Calculated properties

DD-RSH-CAM predicts that the Mg_Ga defect in ordered Ga0.25Al0.75P in No. 215 (ordered phase of the alloy) (remark: this charge state isn't settled) has a nearest-neighbour Mg–P distance, charge state 0 of 2.46 Å and a Mg off-site displacement, q = 0 of 0.01 Å.